TiRh5 (Cmmm) was studied in DFT (PBEsol), where its volume per atom equals 13.7 Å³/atom.
Within rev-vdW-DF2, AuGeZn (F-43m, cubic) is found to have a volume per atom of 19.4 Å³/atom.
Within r2SCAN meta-GGA, CaO$_{2}$Zn (P3$_{1}$21, trigonal) is found to have a volume per atom of 13.7 Å³/atom.
Al$_{2}$Ru$_{3}$W (P4/mmm, tetragonal) was studied in HSE06 hybrid DFT, where its volume per atom equals 13.7 Å³/atom.
Within r2SCAN meta-GGA, AsO$_{6}$SnV (P312, trigonal) (remark: not the ground state) is found to have a volume per atom of 10.4 Å³/atom.
Within PET-OMAD-S (machine-learned potential), Mo$_{5}$Nb$_{3}$ (C2, monoclinic) is found to have a volume per atom of 16.1 Å³/atom.
Within DFT (PBEsol), Ca2C4N4Se3S (P1) is found to have a volume per atom of 17.9 Å³/atom.
Cd$_{2}$HfZn$_{3}$ (P4/mmm, tetragonal) was studied in DFT (PBEsol), where its volume per atom equals 17.2 Å³/atom.